Calculated properties

| Formula | Space group | Case | Method | Density of states N(E) averaged over approximately EF ± 0.2 eV [states/eV per atom] | Spin polarisation in the vicinity of the Fermi level [%] | Maximum spin magnetic moment on a single atom [Bohr magnetons] |
|---|---|---|---|---|---|---|
| CaCoMnGe2 | I-4m2 | (100) surface, 7.9 Å film | HSEsol | 0.230 | 63.21 | 3.889 |